Simulation summary

We ran r²SCAN+rVV10 on perovskite SrHfO3 with 1 In for Hf and 1 F for O in 8 formula units (lowest arrangement found, stress-free, space group P1, pseudocubic axes a ≤ b ≤ c) (remark: not checked against measurements; includes local shifts around the defects) and found that its average polar displacement of Hf along a is 0.001 angstrom, its average b-axis polar displacement of hafnium atoms is 0.005 angstrom, its site-averaged Hf polar displacement δc is 0.017 angstrom and its polarization P from ionic displacements and formal charges is 1.4 μC/cm².